DFT results

Task: estimate the DD-RSH-CAM result for hydrogen on the oxygen site in rutile SnO<sub>2</sub> (space group P4<sub>2</sub>/mnm).
Answer: shortest H–Sn separation, defect charge +1 2.13 Å and displacement of H from the lattice site in charge state +1 0.02 Å

Task: estimate the r2SCAN result for an O atom (neighbours Ga at 1.82 Å (which has 3 O), Ga at 1.89 Å (4 O), In at 2.22 Å (5 O); 2.98 Å from the defect) at an O vacancy (charge +2; the missing O was bonded to 1 Ga and 2 Zn; nearest metals Ga at 2.5 Å, Zn at 2.8 Å, Zn at 2.9 Å, In at 3.0 Å and Ga at 3.7 Å) in low-density a-InGaZnO<sub>4</sub> (ρ = 4.75 g/cm³) (remark: such values missed their lab check; a learned potential made the glass).
Answer: NQCC C_Q for ¹⁷O 5.28 MHz and quadrupole asymmetry parameter η 0.27

Q: What does r2SCAN with a full core hole give for an O atom (neighbours Ga at 1.87 Å (which has 5 O), Ga at 1.88 Å (5 O), In at 2.35 Å (6 O)) in amorphous indium-gallium oxide (3:1 In:Ga) (melt-quench model no. 1, without defects, 1 eV smearing, energy calibration from the experimental ZnO peak position) (remark: such values missed their lab check; a learned potential made the glass)?
A: The oxygen K-edge photoabsorption onset (defined by σ reaching 0.25 Mb) is 532.17 eV, the O K-edge XAS centroid (528–548 eV) is 538.85 eV, the O K-edge XAS peak position (1st of 4 peaks) is 534.0 eV, the hν at the 2nd of 4 O K-edge absorption maxima is 538.0 eV, the E<sub>peak</sub> (O K-edge absorption, peak 3 of 4) is 540.3 eV and the O K-edge XAS peak position (4th of 4 peaks) is 545.1 eV.

Q: What does optB88-vdW//r2SCAN+rVV10 give for the reaction WF6 → WF5* + F* at a full inhibitor layer of acetic acid (bound by AcOH + OH* → C2H3O2* + H2O; 3.4 per nm²) on amorphous SiO<sub>2</sub> with 4.1×10¹⁴ OH/cm² (1.45 nm² of surface per supercell) (remark: not checked against measurements; one patch of a glass that a learned potential made; other bonds change too; the slab has a lower form)?
A: The reaction energy to the adsorbed products, relative to the separated reactants is -0.22 eV.

Q: What does LAK on r2SCAN geometries give for an O atom (bonded to 2 In and 1 Zn; to 2 In and 2 Zn without the defect; 2.99 Å from the defect) at an O vacancy holding one H (charge -1; as H on metal; the missing O was bonded to 2 In and 1 Zn; nearest metals Ga at 1.1 Å, Zn at 1.8 Å, Zn at 2.0 Å, In at 3.3 Å and Zn at 3.4 Å) in amorphous indium gallium zinc oxide with an atomic ratio of In:Ga:Zn = 3:1:1 (remark: such values missed their lab check; a learned potential made the glass; it may ionize in a larger cell; metals trap two of the electrons, and in HSE06 such forms are almost never as stable as charge +1)?
A: The NQCC C_Q for ¹⁷O is -3.53 MHz.

Q: What does ωB97M-V//ωB97X-D3(BJ) give for the gas-phase dissociation C2H3⁻ → CH2C⁻ + H (parent molecule: vinyl radical) (remark: not checked against measurements)?
A: The dissociation energy (T = 0 K) is 3.52 eV.

Q: What does PBEsol on rescaled r2SCAN geometries give for an unsupported 0.64-nm-thick nanosheet with (0001) faces, made of Ru (space group P6<sub>3</sub>/mmc) (thickness: 3 atomic layers, adsorbate: Cl (ordered, top side only), coverage: 7.9 atoms/nm²) (remark: not checked against measurements; the adsorbed atoms are so close that they probably repel and overlap)?
A: The surface binding energy per adsorbed Cl atom with respect to ½ Cl<sub>2</sub> (negative if favourable, not ZPE-corrected) is -1.77 eV.

Task: estimate the rev-vdW-DF2 result for a 5-atom Re cluster on graphene (unreacted with the surface) (remark: the same calculation in r2SCAN+rVV10 missed its lab check).
Answer: energy of the heaped or upright form less the flat-lying form -2.08 eV

Task: estimate the PBEsol result for O interstitial at the 1/3⟨11-20⟩{1-100} edge dislocation in Ti (space group P6<sub>3</sub>/mmc) (dislocation with 1/3⟨11-20⟩ Burgers vector on the (1-100) slip plane, line sense along [0001], supercell length 9.2 Å per defect along the line) (remark: the same calculation in r2SCAN missed its lab check in other metals; may be wrong, to judge by measurements).
Answer: defect–dislocation binding energy, positive for attraction 0.11 eV

Q: What does DD-PBE0 on HSE06 geometries give for a defect pair of silicon on the indium site and a native oxygen interstitial in bixbyite In<sub>2</sub>O<sub>3</sub> (charge 0, spin 1/2, on the In site with 6 O at a mean 2.19 Å, about C1 symmetry, nucleus: O with 1 Si at 1.62 Å and 1 In at 2.47 Å, part of the defect, 2.09 Å from the atom with the most spin) (remark: this charge is never the stable one; the sign means little, as η is near 1)?
A: The ¹⁷O nuclear quadrupole coupling e²Qq/h is 4.49 MHz.

Q: What does r2SCAN give for an O atom (bonded to 3 In and 1 Zn; 3.69 Å from the defect) at an O vacancy holding one H (charge +1; as H on metal; the missing O was bonded to 1 In and 2 Ga; nearest metals In at 1.9 Å, Ga at 2.4 Å, Ga at 2.7 Å, Zn at 3.2 Å and Zn at 3.3 Å) in amorphous indium gallium zinc oxide with an atomic ratio of In:Ga:Zn = 2:1:1 (remark: such values missed their lab check; a learned potential made the glass; the sign means little, as η is near 1)?
A: The NQCC C_Q for ¹⁷O is -2.72 MHz and the quadrupole asymmetry parameter η is 1.

Q: What does r2SCAN give for a defect pair of fluorine on the carbon site and phosphorus on the carbon site in 4H-SiC (4H structure, charge state 0, at the carbon site coordinated by 4 silicon atoms at 1.89 Å) (remark: such values missed their lab check)?
A: The defect-induced change in the 1s binding energy of one carbon atom 2.5 Å from the center of the defect (initial-state model, relative to the perfect crystal) is 0.04 eV, the defect-induced change in the 1s binding energy of one carbon atom 2.7 Å from the center of the defect (initial-state model, relative to the perfect crystal) is -0.16 eV, the defect-induced change in the 1s binding energy of one carbon atom 2.8 Å from the center of the defect (initial-state model, relative to the perfect crystal) is 0.03 eV, the defect-induced change in the 1s binding energy of one carbon atom 3.2 Å from the center of the defect (initial-state model, relative to the perfect crystal) is 0.00 eV, the defect-induced change in the 1s binding energy of one carbon atom 3.8 Å from the center of the defect (initial-state model, relative to the perfect crystal) is -0.12 eV and the initial-state C 1s BE shift vs. pristine bulk (one atom at 3.9 Å from the defect center, lower-valued of 2 distinct environments there) is -0.33 eV.

Q: What does ωB97M-V//ωB97X-D3(BJ) give for the gas-phase ligand exchange Ru(CH3)Cp(CO)2 + AlH3 → RuH(CH3)(CO)2 + AlH2Cp (remark: not checked against measurements)?
A: The ΔH<sub>TS</sub> (298 K, singlet, step 2 of 2, vs. separated reactants) is -6.3 kJ/mol.

Q: What does ωB97M-V//ωB97X-D3(BJ) give for the gas-phase dissociation Ru(Me-amd)2(CO) → Ru(Me-amd)(CO) + Me-amd (Me-amd: N,N'-dimethylacetamidinato) (remark: not checked against measurements)?
A: The bond cleavage energy at 0 K is 3.53 eV.

Task: estimate the r2SCAN result for interstitial titanium in monoclinic HfO<sub>2</sub> (μ<sub>tot</sub>(q = +4) = 0 μB, μ<sub>tot</sub>(q = +3) = 1 μB).
Answer: configuration-coordinate difference ΔQ between the q = +4 and q = +3 equilibrium geometries 3.55 amu^½ Å and largest atomic displacement between the +4 and +3 charge states 0.28 Å

Q: What does ωB97X-D3(BJ) give for the gas-phase protolysis CoCp2 + HI → CoCpI + CpH?
A: The d(Co-C) for the reacting bond of reactant 1 is 2.08 Å, the first-reactant Mayer bond order for the Co–C bond that undergoes reaction is 2.18, the Hirshfeld partial charge on the Co atom of the first reactant is 0.12 e, the length of the reacting H–I bond in the second reactant is 1.61 Å and the Mayer bond order in reactant 2 of the H–I bond involved in the reaction is 0.99.

Task: estimate the transition-state theory on r2SCAN+rVV10 result for MoO2Cl2 adsorbed on a full inhibitor layer of butylphosphonic acid (bound by BuPO3H2 + OH* → PC4H10O3* + H2O; 4.7 per nm²) on amorphous Ta<sub>2</sub>O<sub>5</sub> with 4.7×10¹⁴ OH/cm² (supercell area 1.27 nm², p<sub>gas</sub> = 10 Pa) (remark: not checked against measurements; one patch of a glass that a learned potential made; the slab has a lower form; with estimated vibrations).
Answer: log10 of the equilibrium fractional coverage by the intact molecule at 400 °C, ignoring reactions -9.7

Task: estimate the HSE06 result for a defect pair of a hafnium monovacancy and interstitial hydrogen in hafnon (HfSiO<sub>4</sub>) (charge 0, spin 1/2, about C1 symmetry, nucleus: Hf with 8 O at 2.11 to 2.27 Å, 4.17 Å from the atom with the most spin) (remark: this charge is never the stable one).
Answer: spin-up minus spin-down electron count in the atom's Voronoi cell 0.000 electrons

Task: estimate the LDA result for anatase-structured TiO<sub>2</sub>–SnO<sub>2</sub> ordered as a (001) superlattice (2/2 cation-layer stacking, stress-free) (remark: not checked against measurements).
Answer: energy relative to 0.5 anatase TiO2 + 0.5 rutile SnO2 219.0 meV per formula unit

Q: What does rev-vdW-DF2//r2SCAN+rVV10 give for the etch step (*Ge)(*GeH)(*Si)Si(OH) + HBr(g) → (*Ge)(*GeH)(*Si)SiBr + H2O(g) (HBr replacing OH) on Si0.5Ge0.5(100), with OH on each dimer's Si and H on its Ge, on alternate sides of the row (at the Si that starts bonded to O at 1.66, Si at 2.36, Ge at 2.40 and Ge at 2.47 Å, whose 1.66 Å bond breaks, 1.22 nm² cell) (remark: not checked against measurements; one random arrangement of the alloy)?
A: The energy change on adsorption of the intact reactant (negative if bound) is -0.46 eV, the energy of the separated products relative to the separated reactants is -0.35 eV, the final-state energy relative to the separated reactants (products still adsorbed) is -0.71 eV and the desorption energy of the gas-phase product is 0.36 eV.

Task: estimate the RPBE//r2SCAN+rVV10 result for the etch step (*NH)2(*O)Si(OH) + HCl(g) → (*NH)(*O)SiCl(OH) + *NH2 (HCl breaking the Si-N back bond) on amorphous Si<sub>2</sub>N<sub>2</sub>O surface bearing 1.7 NH<sub>2</sub> groups, 3.4 OH groups and 3.4 NH groups per square nanometer (cleavage of the 1.73 Å bond of the Si initially coordinated by O at 1.62 and 1.66 Å and N at 1.70 and 1.73 Å, cell area 1.18 nm²) (remark: r2SCAN+rVV10 missed its lab check on barriers; a higher saddle may lie on the way; its edge-sharing tetrahedra may be unusually reactive; one patch of a glass that a learned potential made; one site of one small amorphous model; the saddle covers only a later part of the step; the surface is metastable, as it has a lower form).
Answer: ΔE‡ measured from the separated reactants 0.52 eV

Task: estimate the optB86b-vdW result for an untwisted (0°) InSe bilayer with AbbA BccB interlayer registry (P = 4 GPa along the layer normal, ABC notation starting at the bottom, uppercase for anion sites) (remark: not checked against measurements).
Answer: VBM energy with the top-side vacuum level set to zero -5.625 eV and CBM energy referenced to the top-surface vacuum level -4.783 eV

Q: What does PBEsol give for wurtzite GaN with Mg on 12.5% of the cation sites and Ti on 12.5% of the cation sites (stress-free, one quasi-random Ga36Mg6Ti6N48 cell, uniform polarization reversal through the layered hexagonal structure) (remark: the same calculation in r2SCAN+rVV10 missed its lab check; real films switch at far lower fields)?
A: The homogeneous-switching coercive field from the path's steepest slope, forward is 25.8 MV/cm and the homogeneous-switching coercive field from the path's steepest slope, backward is 26.7 MV/cm.

Task: estimate the r2SCAN on HSE06 geometries result for an oxygen monovacancy in wurtzite ZnO (charge +1, spin 1/2, about C3v symmetry, nucleus: Zn with 4 O at 1.96 to 2.00 Å, 3.17 Å from the atom with the most spin, mean of 6 alike) (remark: this charge is never the stable one).
Answer: ⁶⁷Zn quadrupolar coupling constant C<sub>Q</sub> 4.35 MHz and spin-up minus spin-down electron count in the atom's Voronoi cell 0.003 electrons

Task: estimate the r2SCAN+rVV10 result for one triplet O2 molecule in phosphosilicate glass with one P to eight Si (modelled as Si32P4O74) (at one cell's bottleneck, in a ring of 9 Si, 1 P and 10 O atoms, centred 1.44 Å from the nearest atom of the undisturbed glass, closest contact O to O 2.55 Å) (remark: the glass is a bond-switching model; the search can miss sites where the gas takes an electron or reacts).
Answer: hopping distance for the barrier crossing 3.5 Å, maximum displacement of any glass atom between the initial and final states of the hop 0.7 Å, single-hop migration barrier from the shallower site (coarser settings) 0.19 eV and E<sub>m</sub> of that single hop from its lower-energy site (coarser settings) 0.23 eV

Task: estimate the scalar-relativistic r2SCAN result for an isolated C⁰–Mg⁰ atom pair (spin-polarized (unrestricted), lowest state found).
Answer: total spin squared ⟨S²⟩ at an interatomic distance of 0.3 Å 2.01, total spin squared ⟨S²⟩ at an interatomic distance of 0.35 Å 2.01, total spin squared ⟨S²⟩ at an interatomic distance of 0.4 Å 2.03, total spin squared ⟨S²⟩ at an interatomic distance of 0.45 Å 2.02, total spin squared ⟨S²⟩ at an interatomic distance of 0.5 Å 2.01 and total spin squared ⟨S²⟩ at an interatomic distance of 0.6 Å 2.01

Task: estimate the r2SCAN+rVV10 result for bis(ethylcyclopentadienyl)ruthenium adsorbed on a full inhibitor layer of aniline (bound by aniline + OH* → C6H6N* + H2O; 3.6 per nm²) on Co native oxide surface model: wurtzite CoO(0001), 5.7 OH/nm², all bridging (1.40 nm² of surface per supercell).
Answer: minimum molecule–inhibitor H–H distance 2.22 Å, precursor Ru height above the top non-hydrogen atom of the undisturbed layer 1.6 Å and net QTAIM (Bader) charge of the adsorbed species -0.01 e

Task: estimate the optB88-vdW//PBE0-D3(BJ) result for the gas-phase reaction Al(N(CH3)2)2Br → AlH(N(CH3)2)Br + CH3NCH2 (remark: not checked against measurements).
Answer: ΔH_298K of reaction 152.5 kJ/mol

Q: What does r2SCAN on r2SCAN+rVV10 geometries give for a C atom (in C4F5; bonded to 2 C, and to Co of the surface) of reacted hexafluorobutadiene (split into C4F5 (on Co and Si) and F (on Si)) on clean CoSi<sub>2</sub>(111) with the surface stacking sequence Si/Co/Si (0.91 nm⁻² coverage) (remark: other products may be lower)?
A: The Bader atomic charge q(C) in the electronic ground state is 0.02 e, the Q<sub>Bader</sub> of C (final state, incl. core-hole charge) is -1.16 e and the increase in the adsorbate's Bader electron population with the core hole (an overestimate of the charge transfer) is 0.80.

Q: What does PBEsol give for (Ca, Mo) co-doped monoclinic ZrO<sub>2</sub> (P21/c) with 3.12% Ca and 3.12% Mo on the cation sites (zero stress, one Zr<sub>30</sub>CaMoO<sub>64</sub> special quasirandom structure (SQS)) (remark: not checked against measurements)?
A: The shortest pseudocubic lattice parameter is 5.130 Å, the intermediate-length cell edge in the pseudocubic setting is 5.214 Å and the largest of the three pseudocubic cell lengths is 5.291 Å.

Task: estimate the HSE06 on r2SCAN+rVV10 geometries result for wurtzite GaN doped with 33.3% In on the cation sites (film orientation (0001), +1% biaxial strain, single quasi-random Ga<sub>32</sub>In<sub>16</sub>N<sub>48</sub> supercell, lowest unconstrained path located for switching 48 formula units).
Answer: calculated energy gap (at the transition state) 1.94 eV

Task: estimate the r2SCAN+rVV10//rev-vdW-DF2 result for the reaction Mo(N(CH3)2)2* → Mo(N(CH3)2)* + N(CH3)2* on Mo(110) (remark: this method puts whole depositions too far uphill).
Answer: ΔE<sub>rxn</sub> (species adsorbed separately) 0.59 eV